Calculations on MoCu4 [I4/mmm, No. 139] with HISS yield a density of states N(E) averaged over approximately EF ± 0.2 eV of 0.292 states/eV per atom.
With BEEF-vdW, we obtain for the (10-10) V2Fe surface [P-3m1, No. 164] (14.0 Å thick) a density of states N(E) averaged over approximately EF ± 0.2 eV of 0.928 states/eV per atom.
With DFT-PBEsol, we obtain for the (100) surface of SrNi2Sb2 [P4/nmm] (8.9 Å film) a density of states N(E) averaged over approximately EF ± 0.2 eV of 0.590 states/eV per atom.
With HISS, we obtain for the (100) Ca2AlF8 surface [C2/m, No. 12] (8.8 Å thick) a density of states N(E) averaged over approximately EF ± 0.2 eV of 0.451 states/eV per atom.
Calculations on the (010) Ti2VSi2Ge surface [Cmmm, No. 65] (12.8 Å thick) with DFT-PBEsol yield a density of states N(E) averaged over approximately EF ± 0.2 eV of 0.651 states/eV per atom.
Calculations on the (100) Ce2Pd2Pb surface [P4/mbm, No. 127] (11.7 Å thick) with r2SCAN+SOC yield a density of states N(E) averaged over approximately EF ± 0.2 eV of 3.370 states/eV per atom.
Calculations on the (010) surface of Sr3Ir2Ga4 [C2/m] (8.9 Å film) with vdW-DF yield a density of states N(E) averaged over approximately EF ± 0.2 eV of 0.632 states/eV per atom.
Calculations on PdAgSn2 [P-3m1, No. 164] with DFT-PBEsol yield a density of states N(E) averaged over approximately EF ± 0.2 eV of 0.344 states/eV per atom, an average band velocity magnitude at EF of 9.999 10⁵ m/s, a G_VRH of 23.97 GPa, a polycrystalline Young's modulus (Hill) of 66.22 GPa, an elastic modulus C11 of 112.3 GPa and an elastic modulus C12 of 92.83 GPa.
Calculations on a (100)-oriented film of ScGeTe (~10 Å thick, indexed on the ordered crystal's axes) with SCAN+rVV10 (remark: doubtful) yield a density of states N(E) averaged over approximately EF ± 0.2 eV of 0.473 states/eV per atom.
With SOGGA, we obtain for the (100) Ni6SnSe2 surface [I4mm, No. 107] (3.6 Å thick) a density of states N(E) averaged over approximately EF ± 0.2 eV of 1.213 states/eV per atom.
With DFT (r2SCAN), we obtain for the (110) surface of WRhPt [I4mm] (3.9 Å film) (remark: doubtful) a density of states N(E) averaged over approximately EF ± 0.2 eV of 0.822 states/eV per atom.
With DFT (LDA), we obtain for MnFeSn4 [I422, No. 97] a density of states N(E) averaged over approximately EF ± 0.2 eV of 0.664 states/eV per atom, a DOS spin polarization near EF of -40.38 % and a largest single-site spin moment (m_max) of 1.844 μB.
Calculations on a (110)-oriented film of Ti2ZnGe3 (slab thickness of about 8 Å, indexed in the ordered cell, Ti atoms nearest the surface replaced with Zr) with hybrid DFT (HSE06) yield a density of states N(E) averaged over approximately EF ± 0.2 eV of 0.320 states/eV per atom.
Calculations on the (10-10) Ta2Nb surface [P-3m1, No. 164] (8.0 Å thick) with DFT (r2SCAN) yield a density of states N(E) averaged over approximately EF ± 0.2 eV of 1.442 states/eV per atom.
Calculations on the (100) surface of YNi4Sn6 [I-42m] (10.1 Å film) with DFT (r2SCAN) yield a density of states N(E) averaged over approximately EF ± 0.2 eV of 0.545 states/eV per atom.
With DFT-PBEsol, we obtain for a (101)-oriented film of La2PdGa10 (~13 Å thick, indexed on the ordered crystal's axes) a density of states N(E) averaged over approximately EF ± 0.2 eV of 0.336 states/eV per atom.
With N12, we obtain for the (100) Co2Ni8Zn surface [C2/m, No. 12] (18.2 Å thick) a density of states N(E) averaged over approximately EF ± 0.2 eV of 1.296 states/eV per atom, a DOS spin polarization near EF of -71.07 % and a largest single-site spin moment (m_max) of 1.804 μB.
Calculations on the (100) surface of WRu3 [I4/mmm] (7.6 Å film) with r2SCAN+SOC yield a density of states N(E) averaged over approximately EF ± 0.2 eV of 1.042 states/eV per atom.
Calculations on the (010) surface of Pd4Te [Fdd2] (9.9 Å film) with DFT (r2SCAN) yield a density of states N(E) averaged over approximately EF ± 0.2 eV of 0.787 states/eV per atom.
Calculations on the (110) L10 FeNi surface [P4/mmm, No. 123] (7.0 Å thick) with PBEsol+SOC yield a density of states N(E) averaged over approximately EF ± 0.2 eV of 1.032 states/eV per atom, a largest single-site spin moment (m_max) of 2.889 μB and a largest orbital moment magnitude on any atom of 0.073 μB.
Calculations on the (100) BaScSi surface [P4/nmm, No. 129] (11.9 Å thick) with DFT-PBEsol yield a density of states N(E) averaged over approximately EF ± 0.2 eV of 1.079 states/eV per atom.
Calculations on the (10-10) Ti3In3Al2 surface [P-62m, No. 189] (12.8 Å thick) with HSE12s yield a density of states N(E) averaged over approximately EF ± 0.2 eV of 0.438 states/eV per atom.
Calculations on the (101) La2Sb surface [P4/nmm, No. 129] (4.1 Å thick) with HSE03 yield a density of states N(E) averaged over approximately EF ± 0.2 eV of 0.888 states/eV per atom.
With DFT (r2SCAN), we obtain for the (100) EuZn2Sn2 surface [P4/nmm, No. 129] (4.5 Å thick) (remark: doubtful) a density of states N(E) averaged over approximately EF ± 0.2 eV of 0.685 states/eV per atom and a DOS spin polarization near EF of 32.16 %.
Calculations on the (001) YScPd surface [Pnma, No. 62] (12.5 Å thick) with MS1 yield a density of states N(E) averaged over approximately EF ± 0.2 eV of 1.182 states/eV per atom.
With DFT (LDA), we obtain for a (101)-oriented film of VCu2 (approx. thickness: 10 Å, orientation: {331} (parent cubic basis)) a density of states N(E) averaged over approximately EF ± 0.2 eV of 0.954 states/eV per atom.
Calculations on the (110) Mo3Cr4 surface [I4/mmm, No. 139] (10.5 Å thick) with DFT (LDA) yield a density of states N(E) averaged over approximately EF ± 0.2 eV of 0.909 states/eV per atom.
With DFT (r2SCAN), we obtain for Co4Pd [P-3m1, No. 164] a density of states N(E) averaged over approximately EF ± 0.2 eV of 0.594 states/eV per atom, a DOS spin polarization near EF of -56.30 %, a G_VRH of 83.04 GPa, a polycrystalline Young's modulus (Hill) of 220.1 GPa, an elastic modulus C11 of 355.1 GPa and an elastic modulus C12 of 170.6 GPa.
Calculations on Fe2PdNi [I4/mmm, No. 139] with rMS-RPBEl yield a density of states N(E) averaged over approximately EF ± 0.2 eV of 0.573 states/eV per atom, an average band velocity magnitude at EF of 4.859 10⁵ m/s, a DOS spin polarization near EF of -53.05 % and a largest single-site spin moment (m_max) of 2.896 μB.
With DFT (LDA), we obtain for a (0001) film of YbAl2Ge2 (about 14 Å thick) (remark: doubtful) a density of states N(E) averaged over approximately EF ± 0.2 eV of 0.904 states/eV per atom.
Calculations on the (10-10) surface of ScPd2Ga [P63/mmc] (7.4 Å film) with optB88-vdW yield a density of states N(E) averaged over approximately EF ± 0.2 eV of 0.671 states/eV per atom.
With DFT-PBEsol, we obtain for the (001) Hf2CoNi6 surface [C2/m, No. 12] (5.9 Å thick) a density of states N(E) averaged over approximately EF ± 0.2 eV of 1.163 states/eV per atom, a DOS spin polarization near EF of -36.79 % and a largest single-site spin moment (m_max) of 0.892 μB.